DFT results

At the r²SCAN ΔSCF on r²SCAN+rVV10 geometries level, a surface Ta atom (bonded to 10 Ta, and to 2 Cl and W of the adsorbate; 0.1 Å above the adsorbate-free surface's top heavy atom) beside the adsorbed product of the step WCl4* → WCl3* + Cl* (earlier: WCl5 dissociates at its bond to Cl) on bare Ta(110) (coverage 0.81 per nm²) (remark: its lab check passed, but had no case like this; the product may have lower forms) shows a Ta 4f7/2 BE (vs. E_F, one-point calibration to experiment) of 22.39 eV, a XPS chemical shift of Ta 4f7/2 from the substrate component of 0.82 eV, a Ta 4f7/2 CLS in the initial-state approximation, relative to the substrate peak of 0.93 eV and a final-state contribution to the Ta 4f7/2 core-level shift relative to the substrate peak of -0.11 eV.
According to RPBE-D3//r²SCAN+rVV10, CF2 adsorbed on Si(111), with one F on each top Si atom (coverage 0.87 per nm², intact) (remark: not checked against measurements; an idealized termination; at best metastable, as a reacted form is lower in r2SCAN+rVV10) has an electronic adsorption energy ΔE_ads, exothermic negative of 0.02 eV.
According to ωB97X-D3(BJ), the transition state of the gas-phase protolysis Pt(MeCp)(CH3)3 + CH3SH → Pt(CH3S)(CH3)3 + MeCpH (singlet path; MeCpH: 1-methylcyclopentadiene) has an imaginary frequency magnitude of 966 cm^-1, a C–S bond length (additional bond between the reactants) of 4.46 Å, a Mayer bond index of the additional C–S bond joining the two reactants of 0.13 and a total Hirshfeld charge of the reactant 1 fragment of 0.04 e.
At the HSE06 on r²SCAN geometries level, a Ga atom (bonded to 4 O and 1 H; to 5 O without the defect; 1.81 Å from the defect) at an O vacancy holding one H (charge +1; as H on metal; the missing O was bonded to 3 Ga; nearest metals Ga at 1.7 Å, Ga at 1.9 Å, Ga at 2.3 Å, Ga at 3.0 Å and Ga at 3.7 Å) in Ga2O3 in the amorphous phase (remark: such values missed their lab check; a learned potential made the glass) shows a ⁷¹Ga quadrupole coupling constant (C_Q) of -15.8 MHz.
At the HSE06 hybrid DFT level, selenium-site boron in tetragonal ordered Mg0.5Zn0.5Se (P-4m2) (an ordered alloy) (remark: the host's gap may be too narrow) shows an acceptor ionization energy (0/-) of 1.50 eV and a transition level ε(0/-) measured down from the CBM of 1.44 eV.
According to r²SCAN+rVV10, a single W adatom on Cu(111) with Sb in a quarter of its top layer (remark: this method missed its lab check on metal adatoms; functionals disagree on its spin; the added element's arrangement is assumed; one such structure, met by chance) has an adsorption energy vs. the gas-phase atom in the incorporated or restructured geometry of -6.090 eV.
At the r2SCAN meta-GGA level, a Zn atom (bonded to 5 O; 3.80 Å from the defect) at an O vacancy holding one H (charge -1; as H on metal; the missing O was bonded to 1 In, 1 Ga and 1 Zn; nearest metals Zn at 1.7 Å, Ga at 1.7 Å, In at 2.3 Å, In at 2.8 Å and Zn at 3.2 Å) in amorphous InGaZnO_x (In/Ga/Zn molar ratio 2/1/3) (remark: not checked against measurements; a learned potential made the glass; it may ionize in a larger cell; metals trap two of the electrons, and in HSE06 such forms are almost never as stable as charge +1; without the cell's charged background, about 0.2 eV higher per unit of positive charge; with the core hole its sign may differ) shows an initial-state Zn 1s core-level binding energy shift relative to the Zn average in the defect-free film of -0.65 eV and an initial-state ΔBE(Zn 1s) vs. the same atom without the defect of -0.07 eV.
According to transition-state theory with Eckart tunneling on ωB97M-V//ωB97X-D3(BJ), the gas-phase addition MoOCl4 + H2S → Mo(OH)(SH)Cl4 (remark: not checked against measurements; may be far slower at low pressure) has a log10 of the ratio of reaction rate to collision rate at 100 °C in the high-pressure limit of -23.9, a log10 of the ratio of reaction rate to collision rate at 200 °C in the high-pressure limit of -19.8, a log10 of the ratio of reaction rate to collision rate at 300 °C in the high-pressure limit of -17.1 and a log10 of the ratio of reaction rate to collision rate at 400 °C in the high-pressure limit of -15.1.
At the RPBE//rev-vdW-DF2 level, the reaction Si3H8* → SiH3SiH2SiH2* + H* on Si-terminated tetragonal MoSi2(112) precovered with 4.0 N(CH3)2 per nm² (1.24 nm² cell) (remark: it binds differently on the clean surface) shows a coverage-induced shift of the transition-state energy from its clean-surface value, both relative to the gas phase of 1.08 eV.
According to r2SCAN meta-GGA, a defect pair of zirconium-site hafnium and zirconium-site titanium in monoclinic zirconium(IV) oxide (P21/c) (charge 0) has a Bader charge of one O atom 3.0 Å from the defect center of -1.32 e, a Bader charge of one O atom 3.2 Å from the defect center of -1.33 e, a Bader charge of one O atom 3.5 Å from the defect center of -1.30 e, a Bader charge of one O atom 3.6 Å from the defect center of -1.23 e, a Bader charge of one O atom 3.7 Å from the defect center of -1.30 e and a Bader charge of one Zr atom 4.2 Å from the defect center of 2.66 e.
At the r2SCAN meta-GGA level, chromium diffusion by exchange with a vacancy in tetragonal titanium trialuminide (I4/mmm) (starting from Cr on Al's site and a vacancy of Al, whose lowest pair has Cr moved to Ti's site) shows a Bader charge on Cr at the saddle point of -0.22 e, a transition-state chromium magnetic moment of 3.14 Bohr magnetons, a relaxation volume ΔV_rel at the transition state of -0.9 Å³, a d_min(Cr-Al) at the TS of 2.66 Å and a d_min(Cr-Ti) at the TS of 2.79 Å.
According to HISS, a Si dangling bond (backed by two Si and one Ge, a model of the Pb1 centre) near the interface of SiO2 on Si0.75Ge0.25(001) strained to Si (1.0 Å into the Si0.75Ge0.25 from interface 1, total charge 0, reaction: Si-H + HCl → Si-Cl + H2) (remark: one path at one site in one model; not checked against measurements) has an E_a (forward) of 1.34 eV, an activation energy of the reverse reaction of 1.04 eV and an E_FS − E_IS of 0.30 eV.
According to ωB97M-V/C-PCM//B3LYP-D4, aqueous-phase rupture of the Si–O linkage by H2O, facilitated by H3PO4, in titanium silicate modeled as the cluster SiF3-OTi(OH)3 (3 further explicit waters, etchant at 1 mol/L, associative path) (remark: this method missed its lab check; includes the metal's uptake of water; the metal may hold too few waters; forms with a further bridge, which can be much lower, were left out) has a relative Gibbs energy of the pre-reactive complex (25 °C, separated reactants as zero) of -4.3 kJ mol⁻¹, an activation free energy from the separated reactants to the first transition state (Si–O bond formation) at 25 °C of 40.1 kJ mol⁻¹, a ΔG(INT1, adduct) at 25 °C relative to separated reactants of 0.9 kJ mol⁻¹, a relative Gibbs energy of TS2 (hydrogen transfer, 25 °C, separated reactants as zero) of 0.9 kJ mol⁻¹, a ΔG(separated reactants → adduct Int2) at 25 °C of -11.7 kJ mol⁻¹ and a ΔG‡ for Si-O bond formation via TS3 measured from the separated reactants at 25 °C of 18.0 kJ mol⁻¹.
At the HSE06 on r²SCAN geometries level, an O atom (bonded to 3 In; 3.37 Å from the defect) at interstitial H (charge -1; as H on metal; nearest metals Zn at 1.6 Å, In at 1.9 Å, In at 2.3 Å, Zn at 3.0 Å and Zn at 3.5 Å) in amorphous In-Ga-Zn oxide (In:Ga:Zn = 3:1:1) (remark: such values missed their lab check; a learned potential made the glass; usually not the lowest form at this charge) shows a nuclear quadrupole coupling constant C_Q of ¹⁷O of 6.20 MHz.
According to r²SCAN+rVV10, Br-covered GaAs(110) at a coverage of 17.7 Br atoms/nm², starting from the clean surface (1.35 nm² cell) (remark: a lower structure may exist; a rebuilt layer, which a real surface needn't reach; from a provisional projection) has a mean pre-modification ICOHP of the unbroken back bonds to As for a lifted surface Ga atom that binds 2 added Br of -4.64 eV and a mean ICOHP per surviving Ga–As back bond on the modified surface (lifted surface Ga bonded to 2 of the added Br atoms) of -5.28 eV.
According to HSE06 hybrid DFT, hafnium-site manganese in tetragonal hafnium(IV) silicate (I41/amd) (charge 0, spin 3/2, about C2v symmetry, nucleus: O with 1 Si at 1.64 Å, 1 Mn at 1.91 Å and 1 Hf at 2.19 Å, 1.91 Å from the atom with the most spin, mean of 2 alike) has a ¹⁷O isotropic hyperfine coupling constant of 2.23 MHz, an electron–nuclear dipolar coupling constant T for ¹⁷O (A∥ = A_iso + 2T) of 5.83 MHz, a quadrupolar coupling constant χ of oxygen-17 of 5.82 MHz, an asymmetry parameter of the electric-field-gradient (EFG) tensor of 0.89, an atomic spin population (Voronoi partitioning) of -0.075 electrons and a net s-electron spin within the atom's projector augmented-wave sphere of -0.002 electrons.